DFT results

Q: What does PET-MAD-S 1.6+D3(BJ) (machine-learned potential) give for Cd3Mg2ZnSe5Te (space group Cm)?
A: The K_0 is 49 GPa.

Q: What does rVV10 give for In₃GaSe₃S (space group Pm)?
A: The K_0 is 29 GPa.

Task: estimate the r²SCAN result for Mg2AlGa3O8 (space group R-3m).
Answer: K_0 191 GPa

Task: estimate the PBEsol result for Al4NPAs2 (space group I-42m).
Answer: K_0 97 GPa